DFT results

Compound & Symmetry & System & Functional & Remark & Surface energy γ [J m⁻²] \\
\hline
FeSm2Ge4 & Amm2 & (100)-oriented surface & DFT (r2SCAN) & - & 1.1 \\
LaP3O9·3H2O & P-6 & (11-22)-oriented surface & r2SCAN+rVV10 & perhaps lowered by a distortion & 0.6 \\
Al2ScCON & R3m & (10-11)-oriented surface & DFT (r2SCAN) & - & 2.5 \\
MgP4 & P21/c & (111) surface & DFT (r2SCAN) & may be polar & 0.8 \\
C15 Pt2Na & - & (311)-oriented surface & DFT (r2SCAN) & - & 1.4 \\
MnAl3 & P-6m2 & (21-31) surface & DFT (r2SCAN) & perhaps lowered by a distortion & 1.3 \\
RhTi3C2 & P63/mmc & (0001)-oriented surface & DFT (LDA) & - & 2.5 \\
scheelite-type barium tungsten oxide & - & (112)-oriented surface & DFT (r2SCAN) & - & 0.5 \\
VTiO3 & R-3 & (01-15)-oriented surface & DFT (r2SCAN) & - & 1.5 \\
Mn4TmSi2 & Cmmm & (130)-oriented surface & DFT (r2SCAN) & - & 1.6 \\
GaNaP & C2/m & (001)-oriented surface & DFT (r2SCAN) & - & 0.3 \\
Be2GeSiN4 & I-4 & (110)-oriented surface & DFT (r2SCAN) & - & 2.5 \\